Computed values

formula & symmetry & functional & elastic stiffness constant C$_{13}$ [GPa] & elastic stiffness constant C$_{33}$ [GPa] & elastic stiffness constant C$_{44}$ [GPa] & Poisson's ratio (Voigt–Reuss–Hill average) & longitudinal sound speed in the polycrystalline material [km s⁻¹] & S-wave velocity of the polycrystalline material [km s⁻¹] \\
\hline
MgZrGa$_2$ & P4/mmm, No. 123 & DFT-LDA & 66.40 & 195.6 & 71.34 & 0.225 & 5.543 & 3.304 \\
CsCd$_4$P$_3$ & P4/mmm, No. 123 & GGA-PBEsol & 16.29 & 44.10 & 11.61 & 0.272 & 3.211 & 1.797 \\